DFT results

monolayer NbOBr₂ (NbOI₂ type) (unpolarized state clamped to the polar lattice, -1% equibiaxial strain) was studied in DFT (r2SCAN) (remark: not checked against measurements), where its total energy with respect to the polar structure equals 13.04 meV per 8-atom cell.